Simulation summary

We ran GGA-PBE on a neutral Pt vacancy (next to 8 Pt and 4 Sn) in Pt6GaSn [P4/mmm] (32-atom cell) and found that its mean outward shift of the defect site's first shell of neighbours is -0.050 Å and its largest shift of a host atom is 0.119 Å.
We ran GGA-PBEsol on neutral antisite Sn on the Te sublattice (SnTe) (next to 6 Sn) in trigonal GeSeSn2Te2 [#156] (periodic cell with 24 atoms) and found that its mean outward shift of the defect site's first shell of neighbours is -0.111 Å and its largest shift of a host atom is 0.134 Å.
We ran GGA-PBE on neutral antisite Sb on the As sublattice (SbAs) (next to 3 Ga and 1 In) in trigonal As2Ga3InSb2 [#156] (biaxial ε_∥ = +1.6% on (0001), 32 atoms/cell) and found that its mean outward shift of the defect site's first shell of neighbours is 0.118 Å and its largest shift of a host atom is 0.167 Å.
We ran PBE+D3(BJ) on a neutral vacancy on the S sublattice (VS) in hexagonal NbSSe [#187] (periodic cell with 24 atoms) and found that its mean outward shift of the defect site's first shell of neighbours is 0.154 Å and its largest shift of a host atom is 0.441 Å.
We ran LDA on a neutral vacancy on the O sublattice (VO) (6-fold site) in tetragonal Ba3O5Ti [#140] (periodic cell with 36 atoms) and found that its mean outward shift of the defect site's first shell of neighbours is 0.082 Å and its largest shift of a host atom is 0.228 Å.
When a neutral In vacancy in zinc-blende InAs [F-43m] (32-atom cell) is calculated with GGA-PBE, the mean outward shift of the defect site's first shell of neighbours is -0.353 Å and the largest shift of a host atom is 0.353 Å.
When a neutral Si vacancy in Zr3Si3N8 [R3] (28-atom cell) is calculated with r²SCAN, the mean outward shift of the defect site's first shell of neighbours is 0.471 Å and the largest shift of a host atom is 0.934 Å.
When a neutral vacancy on the S sublattice (VS) in cubic Na2S (periodic cell with 48 atoms) is calculated with GGA-PBE, the mean outward shift of the defect site's first shell of neighbours is 0.038 Å and the largest shift of a host atom is 0.038 Å.
When a neutral vacancy on the Ta sublattice (VTa) in trigonal S2Se2TaW [#156] (periodic cell with 24 atoms) is calculated with rev-vdW-DF2, the mean outward shift of the defect site's first shell of neighbours is 0.047 Å and the largest shift of a host atom is 0.491 Å.
We ran GGA-PBE on a neutral vacancy on the Sc sublattice (VSc) (site 3 of 3) in orthorhombic InN7Sc6 [#71] (periodic cell with 28 atoms) and found that its mean outward shift of the defect site's first shell of neighbours is 0.154 Å and its largest shift of a host atom is 0.162 Å.
We ran GGA-PBE on a neutral vacancy on the As sublattice (VAs) (site 2 of 2) in monoclinic AlAsGa2Sb2 [#8] (periodic cell with 36 atoms) and found that its mean outward shift of the defect site's first shell of neighbours is -0.097 Å and its largest shift of a host atom is 0.630 Å.
When a neutral vacancy on the Ge sublattice (VGe) in orthorhombic GeMgO4Zn [#74] (periodic cell with 28 atoms) is calculated with GGA-PBEsol, the mean outward shift of the defect site's first shell of neighbours is 0.276 Å and the largest shift of a host atom is 0.308 Å.
We ran GGA-PBEsol on a neutral vacancy on the Sr sublattice (VSr) in trigonal BaO3Sr2 [#164] (periodic cell with 24 atoms) and found that its mean outward shift of the defect site's first shell of neighbours is 0.242 Å and its largest shift of a host atom is 0.264 Å.
When a neutral vacancy on the S sublattice (VS) in tetragonal ordered ZnS0.5Se0.5 [#115] (periodic cell with 32 atoms) is calculated with GGA-PBE, the mean outward shift of the defect site's first shell of neighbours is -0.041 Å and the largest shift of a host atom is 0.653 Å.
We ran GGA-PBE on neutral antisite Fe on the Se sublattice (FeSe) in marcasite-type FeSe2 [#58] (periodic cell with 24 atoms) (remark: doubtful) and found that its mean outward shift of the defect site's first shell of neighbours is -0.055 Å and its largest shift of a host atom is 0.101 Å.
We ran GGA-PBEsol on neutral antisite Zr on the Cu sublattice (ZrCu) in cubic AgCu4Zr [#216] (periodic cell with 24 atoms) and found that its mean outward shift of the defect site's first shell of neighbours is 0.072 Å and its largest shift of a host atom is 0.121 Å.
We ran GGA-PBE on a neutral Ni vacancy (next to 4 As and 8 Ni) in Ni6InAs [P4/mmm] (32-atom cell) and found that its mean outward shift of the defect site's first shell of neighbours is -0.036 Å and its largest shift of a host atom is 0.055 Å.
We ran GGA-PBE on a neutral vacancy on the Si sublattice (VSi) (4-fold site) in orthorhombic Co2NiSi6 [#71] (periodic cell with 36 atoms) and found that its mean outward shift of the defect site's first shell of neighbours is -0.099 Å and its largest shift of a host atom is 0.123 Å.
When neutral antisite Se on the Pb sublattice (SePb) in rock-salt PbSe [#225] (periodic cell with 32 atoms) is calculated with rev-vdW-DF2, the mean outward shift of the defect site's first shell of neighbours is -0.049 Å and the largest shift of a host atom is 0.049 Å.
When a neutral vacancy on the Ga sublattice (VGa) (site 3 of 3) in monoclinic Al2Ga3InN6 [#8] (periodic cell with 36 atoms) is calculated with r²SCAN, the mean outward shift of the defect site's first shell of neighbours is 0.241 Å and the largest shift of a host atom is 0.266 Å.
When a neutral vacancy on the Ni sublattice (VNi) in orthorhombic Ge2NiPd [#31] (periodic cell with 32 atoms) is calculated with GGA-PBEsol, the mean outward shift of the defect site's first shell of neighbours is -0.018 Å and the largest shift of a host atom is 0.090 Å.
When a neutral vacancy on the Li sublattice (VLi) (3-fold site) in rhombohedral HfLi2MoO6 [#146] (periodic cell with 40 atoms) is calculated with GGA-PBEsol, the mean outward shift of the defect site's first shell of neighbours is 0.175 Å and the largest shift of a host atom is 1.294 Å.
We ran GGA-PBEsol on neutral antisite Nb on the Ta sublattice (NbTa) in rhombohedral Li2NbO6Ta [#146] (periodic cell with 40 atoms) and found that its mean outward shift of the defect site's first shell of neighbours is -0.002 Å and its largest shift of a host atom is 0.027 Å.
We ran GGA-PBEsol on neutral antisite Cr on the Mo sublattice (CrMo) in orthorhombic CrMoN2 [#25] (periodic cell with 32 atoms) and found that its mean outward shift of the defect site's first shell of neighbours is -0.039 Å and its largest shift of a host atom is 0.048 Å.
We ran r2SCAN+D3(BJ) on a neutral vacancy on the S sublattice (VS) (next to 1 Mo and 2 W) in orthorhombic ordered W0.5Mo0.5S2 [#51] (periodic cell with 24 atoms) and found that its mean outward shift of the defect site's first shell of neighbours is -0.034 Å and its largest shift of a host atom is 0.045 Å.
We ran GGA-PBE on a neutral vacancy on the O sublattice (VO) (site 6 of 6) in trigonal MgO6Zn5 [#156] (periodic cell with 36 atoms) and found that its mean outward shift of the defect site's first shell of neighbours is -0.069 Å and its largest shift of a host atom is 0.307 Å.
We ran GGA-PBE on a neutral vacancy on the Ge sublattice (VGe) (next to 4 Si) in rhombohedral ordered Si0.5Ge0.5 [#160] (periodic cell with 32 atoms) and found that its mean outward shift of the defect site's first shell of neighbours is -0.142 Å and its largest shift of a host atom is 0.263 Å.
When a neutral As-on-Sb antisite (site 2 of 2) in Al3As2Sb [P3m1] (36-atom cell) is calculated with GGA-PBE, the mean outward shift of the defect site's first shell of neighbours is -0.148 Å and the largest shift of a host atom is 0.149 Å.
We ran GGA-PBEsol on a neutral Ga-on-Sc antisite in ScGaAl2N4 [Cm] (32-atom cell) and found that its mean outward shift of the defect site's first shell of neighbours is -0.088 Å and its largest shift of a host atom is 0.095 Å.
We ran rev-vdW-DF2 on a neutral vacancy on the Te sublattice (VTe) (site 5 of 7) in trigonal BiGeSb3Te7 [#156] (periodic cell with 36 atoms) and found that its mean outward shift of the defect site's first shell of neighbours is -0.083 Å and its largest shift of a host atom is 0.818 Å.
When neutral antisite Fe on the Mn sublattice (FeMn) in L21 AlFe2Mn (periodic cell with 32 atoms) is calculated with GGA-PBE, the mean outward shift of the defect site's first shell of neighbours is -0.004 Å and the largest shift of a host atom is 0.004 Å.
We ran GGA-PBE on a neutral vacancy on the La sublattice (VLa) in B2 HgLa (periodic cell with 32 atoms) and found that its mean outward shift of the defect site's first shell of neighbours is 0.040 Å and its largest shift of a host atom is 0.164 Å.